DFT results

1. MoC in P-6m2, Ge impurity, rich limits set by the pure elements or spontaneous vacancies, ignoring other compounds: r²SCAN (remark: this method missed its lab check; this route is in doubt) Mo-rich equilibrium activation enthalpy of diffusion via V_Mo, with its most stable site as the zero of energy 9.73 eV, C-rich equilibrium activation enthalpy of diffusion via V_Mo, with its most stable site as the zero of energy 8.45 eV
2. Mo3Si in Pm-3n, Ca impurity, rich limits set by the pure elements or spontaneous vacancies, ignoring other compounds: optB86b-vdW on r2SCAN geometries (remark: the same calculation in r2SCAN missed its lab check) Mo-rich equilibrium activation enthalpy of diffusion via V_Mo, with its most stable site as the zero of energy 4.67 eV, Si-rich equilibrium activation enthalpy of diffusion via V_Mo, with its most stable site as the zero of energy 4.26 eV